DFT-r2SCAN gives 5H-BaO<sub>3</sub>V a calculated density of 6.13 g/cc, an energy above the lowest-energy combination of other phases of 68 meV per atom and an energy of cohesion of 6.01 eV atom⁻¹. DFT-r2SCAN gives C<sub>2</sub>GaZr<sub>4</sub> (space group Cmcm) a calculated density of 6.60 g/cc, an energy above the lowest-energy combination of other phases of 30 meV per atom, an energy of cohesion of 6.66 eV atom⁻¹ and an electronic DOS g(E<sub>F</sub>) of 0.47 per eV per atom.